According to HSE, Al<sub>3</sub>Sn<sub>2</sub>F<sub>17</sub> [No. 8] has a calculated energy band gap of 6.33 eV. At the r²SCAN level, Sr<sub>2</sub>RhSe<sub>3</sub>F [No. 123] shows a calculated energy band gap of 0.00 eV. At the HSE level, BiCd<sub>2</sub>Mn<sub>2</sub>InTe<sub>4</sub> [No. 44] shows a calculated energy band gap of 1.16 eV. According to HSE, Zn<sub>2</sub>HfGeO<sub>6</sub> [No. 14] has a calculated energy band gap of 4.37 eV. According to r2SCAN+U+rVV10, Ni<sub>2</sub>SnO<sub>5</sub> [No. 2] has a calculated energy band gap of 0.00 eV. At the r²SCAN level, Mg3MoN4 [Pmn21] shows a calculated energy band gap of 3.45 eV. At the r²SCAN level, Ag<sub>3</sub>InHfO<sub>5</sub> [No. 8] shows a calculated energy band gap of 0.96 eV. At the r²SCAN level, Hf<sub>2</sub>TiN<sub>4</sub> [No. 62] shows a calculated energy band gap of 0.25 eV. According to HSEsol, In<sub>3</sub>MoO<sub>6</sub> [No. 146] has a calculated energy band gap of 0.75 eV. According to HSE, Au<sub>3</sub>AlO<sub>4</sub> [No. 2] has a calculated energy band gap of 0.84 eV. According to r2SCAN+rVV10, CdAl<sub>2</sub>GeAs<sub>4</sub> [No. 121] has a calculated energy band gap of 1.38 eV. At the r²SCAN level, LaSmSiO<sub>5</sub> [No. 139] (remark: 4f levels left out) shows a calculated energy band gap of 3.08 eV. According to r2SCAN+rVV10, Cs<sub>8</sub>CrO<sub>5</sub>(N<sub>3</sub>)<sub>3</sub>F [No. 1] has a calculated energy band gap of 0.75 eV. At the HSE level, Co<sub>2</sub>MnO<sub>5</sub>(OH) [No. 31] shows a calculated energy band gap of 1.33 eV. At the r²SCAN level, Ti<sub>4</sub>O<sub>3</sub>N<sub>2</sub> [No. 47] shows a calculated energy band gap of 0.00 eV. At the r²SCAN level, ZnIn<sub>2</sub>GeN<sub>4</sub> [No. 31] shows a calculated energy band gap of 0.93 eV.